Calculations on the reaction Ru(tmm)(CO)3 → C7H5O3Ru* + H* (by C-H scission; Ru(tmm)(CO)3 = tricarbonyl(trimethylenemethane)ruthenium) at a full inhibitor layer of benzenethiol (bound by PhSH → C6H5S* + ½ H2; 1.9 per nm²) on Ru (0001), bare (A = 1.57 nm² per cell) with r2SCAN+rVV10 (remark: the inhibitors move aside, over an unknown barrier) yield an atoms-in-molecules (AIM) charge of the reacting Ru atom at the transition state of 0.09 e, an atoms-in-molecules (AIM) charge of the reacting C atom at the transition state of -0.30 e and an atoms-in-molecules (AIM) charge of the reacting H atom at the transition state of -0.04 e.